First-principles data

We ran HSE06 + SOC on p-type carriers in SnGeSi2 (I-42d) and found that its maximum S²σ/τ at 300 K is 7.5 ×10¹⁰ W/(m K² s), its maximum S²σ/τ at 600 K is 28 ×10¹⁰ W/(m K² s) and its maximum S²σ/τ at 900 K is 57 ×10¹⁰ W/(m K² s).